Calculated properties

Ni2CuIn (space group I-4m2)
functional: BEEF-vdW
volume: 13.7 Å³ per atom

Cd2I3Cl3 (space group C2)
functional: sX-LDA
theoretical smallest direct gap: 3.132 eV

AlAs$_6$In$_5$ (space group P3m1)
functional: r²SCAN+SOC
energy of formation: -0.41 eV per atom

BaSn$_2$ (space group Imma)
functional: HSE06 hybrid DFT
remark: without LO-TO splitting
top optical phonon: 135 cm⁻¹

Ge$_4$HfTa$_4$Ti$_3$ (space group I4mm)
functional: r²SCAN+SOC
density of states within about 0.4 eV of the Fermi level: 0.527 states/eV per atom
energy of mixing from HfTaGe and TiTaGe in the P4/nmm structure: 8.749 meV/atom

Sn2GeSi5 (space group P3m1)
functional: HSE06 hybrid DFT
energy of formation: 0.15 eV per atom

At$_4$La$_4$SSe$_3$ (space group Cm)
functional: PET-MAD-S 1.6+D3(BJ) (machine-learned potential)
energy of formation: -2.06 eV per atom

Al$_4$MoRu$_5$ (space group P4/mmm)
functional: DFT-LDA
remark: doubtful: it includes the strain energy of another functional's geometry
energy of formation: -0.50 eV per atom

ZrNiCuSi2 (space group I-4m2), +1.2% uniaxial strain along [100]
functional: DFT-LDA
density of states within about 0.2 eV of the Fermi level: 0.282 states/eV per atom
energy relative to the unstrained cell: 1.202 meV/atom
uniaxial stress, positive in tension: 2.484 GPa

AsRuTi (space group P$\bar{6}$2m)
functional: HSE06 hybrid DFT
remark: without LO-TO splitting
top optical phonon: 306 cm⁻¹

Cd3HgSeTe3 (space group R3m)
functional: PET-OMAD-S (machine-learned potential)
volume: 32.8 Å³ per atom

CaNi$_4$O$_8$ (space group R$\bar{3}$m), +1% (0001) biaxial strain
functional: r2SCAN meta-GGA
strain normal to the (0001) plane: -0.669 %